Computed values

compound  symmetry  case  functional  remark  surface energy [J/m²]
ZrTiN2  R-3m  (11-20) surface, 4.7 Å film  optB88-vdW  doubtful: it includes the strain energy of another functional's geometry  3.07